First-principles data

## CaCu3Al2 (space group Cmmm, No. 65)
r2SCAN results
dNN(Cu–Cu): 2.52 Å
shortest Cu–Al bond length: 2.55 Å
shortest Ca–Cu bond length: 2.99 Å

## YBi3Cr4O12 (space group Pm, No. 6)
r²SCAN+U results
shortest Cr–O bond length: 1.98 Å
shortest Bi–O bond length: 2.27 Å
shortest Y–O bond length: 2.27 Å

## AlTiW2O8 (space group P-1, No. 2)
r²SCAN+U results
shortest Ti–O bond length: 1.83 Å
shortest W–O bond length: 1.84 Å
shortest Al–O bond length: 1.85 Å

## Ge2ON2 (space group Cmc21, No. 36)
r2SCAN results
shortest Ge–O bond length: 1.76 Å
shortest Ge–N bond length: 1.83 Å

## Sr8MgPd2 (space group C2/m)
r2SCAN results
shortest Sr–Pd bond length: 3.22 Å
shortest Sr–Mg bond length: 3.63 Å

## Ta6Mn7 (space group R-3m, No. 166)
r2SCAN results
dNN(Mn–Mn): 2.44 Å
dNN(Ta–Ta): 2.58 Å
shortest Ta–Mn bond length: 2.77 Å

## Rb3AgPu2O9 (space group P-3m1, No. 164)
r²SCAN+U results
shortest Pu–O bond length: 1.93 Å
shortest Ag–O bond length: 2.40 Å
shortest Rb–O bond length: 3.00 Å

## La3Au4Ge2 (space group C2/m, No. 12)
r2SCAN results
shortest Au–Ge bond length: 2.59 Å
shortest La–Au bond length: 3.24 Å
shortest La–Ge bond length: 3.26 Å

## Ba2GaGeN (space group P21/m, No. 11)
r²SCAN+rVV10 results
shortest Ga–N bond length: 1.89 Å
shortest Ga–Ge bond length: 2.49 Å
shortest Ba–N bond length: 2.68 Å

## Co4RhAl5 (space group P4/mmm, No. 123)
r2SCAN results
shortest Co–Al bond length: 2.46 Å
shortest Rh–Al bond length: 2.56 Å

## MgMnHfSe4 (space group Imma, No. 74)
r2SCAN results
shortest Mg–Se bond length: 2.53 Å
shortest Hf–Se bond length: 2.66 Å
shortest Mn–Se bond length: 2.66 Å

## V2Ga (space group Pnma, No. 62)
r2SCAN results
shortest V–Ga bond length: 2.50 Å
dNN(V–V): 2.62 Å

## ZrPd5 (space group C2/m, No. 12)
r2SCAN results
dNN(Pd–Pd): 2.79 Å
shortest Zr–Pd bond length: 2.80 Å

## La2PdZnAs2O2 (space group P-4m2, No. 115)
r2SCAN results
shortest La–O bond length: 2.38 Å
shortest Pd–As bond length: 2.54 Å
shortest Zn–As bond length: 2.54 Å

## C12H8ClNO5S (space group P-1)
r²SCAN+rVV10 results
shortest C–H bond length: 1.08 Å
shortest O–N bond length: 1.22 Å
dNN(C–C): 1.38 Å
shortest C–O bond length: 1.40 Å
shortest O–S bond length: 1.43 Å
shortest C–Cl bond length: 1.74 Å

## Cs2TlGe2I7 (space group C2/m, No. 12)
r²SCAN+rVV10 results
shortest Ge–I bond length: 2.82 Å
shortest Cs–I bond length: 3.80 Å
shortest Tl–I bond length: 4.01 Å

## Ni2Rh7Ir2 (space group P-1)
r2SCAN results
dNN(Ni–Ni): 2.60 Å
shortest Ni–Rh bond length: 2.62 Å
shortest Rh–Ir bond length: 2.62 Å
dNN(Rh–Rh): 2.63 Å

## SmGd3Al4O12 (space group Pm, No. 6)
r2SCAN results
shortest Al–O bond length: 1.90 Å
shortest Gd–O bond length: 2.30 Å
shortest Sm–O bond length: 2.32 Å

## MoNi2Si3 (space group Pmc21, No. 26)
r2SCAN results
shortest Ni–Si bond length: 2.24 Å
shortest Mo–Si bond length: 2.49 Å

## Fe3Ni2Ir4 (space group C2/m, No. 12)
r2SCAN results
shortest Fe–Ni bond length: 2.52 Å
shortest Fe–Ir bond length: 2.58 Å

## Ca2Rh5Ga2Sb (space group P4/mbm, No. 127)
r2SCAN results
shortest Rh–Ga bond length: 2.46 Å
shortest Rh–Sb bond length: 2.76 Å
shortest Ca–Ga bond length: 2.81 Å

## Ba3SnAs3 (space group Pnma)
r²SCAN+rVV10 results
shortest Sn–As bond length: 2.69 Å
shortest Ba–As bond length: 3.20 Å

## Na3Ce5Cl18 (space group P-6, No. 174)
r²SCAN+U results
shortest Na–Cl bond length: 2.80 Å
shortest Ce–Cl bond length: 2.84 Å

## Mg8Ni4B (space group Fd-3m, No. 227)
r2SCAN results
shortest Ni–B bond length: 1.91 Å
shortest Mg–B bond length: 2.57 Å
shortest Mg–Ni bond length: 2.64 Å